Simulation summary

formula; symmetry; case; theory; result
tetragonal Cd6S5Se; P-4m2, no. 115; -; PBEsol; "direction-averaged hole mass m_h (harmonic mean) 0.259 mₑ; Voigt–Reuss–Hill shear modulus 17.19 GPa; polycrystalline Young's modulus (Hill) 47.05 GPa; single-crystal elastic constant C11 88.87 GPa; single-crystal elastic constant C12 37.43 GPa"
monoclinic SnCuNiCo; P21/m, no. 11; -0.75% [001] uniaxial strain; PBE; "longest Ni bond length in the first coordination shell 2.957 Å; strain averaged over the two transverse directions 0.263 %"